When the S<sub>Si</sub>-Ge<sub>Si</sub> associate in diamond cubic Si (space group No. 227) (charge +1, spin 1/2, about C3v symmetry, nucleus: Si with 4 Si at 2.35 to 2.36 Å, 3.65 Å from the atom with the most spin, mean of 3 alike) is calculated with HSE06 (remark: the isotropic part lacks core polarization), the smallest-magnitude principal value of the ²⁹Si hyperfine tensor is -23.2 MHz, the ²⁹Si principal hyperfine coupling constant (intermediate in magnitude) is -25.1 MHz and the ²⁹Si A-tensor eigenvalue of greatest magnitude is -29.4 MHz.